Compound & Functional & Remark & Valence-band maximum (VBM) referenced to the vacuum level [eV] \\
\hline
amorphous SiO2 with 4.1 F per nm² & HSE06//r2SCAN+rVV10 & one small patch, and a learned potential made the glass; this level lies at the slab's back; the surface is metastable, as it has a lower form; a thin slab's edges, which may be those of its other face & -9.81 \\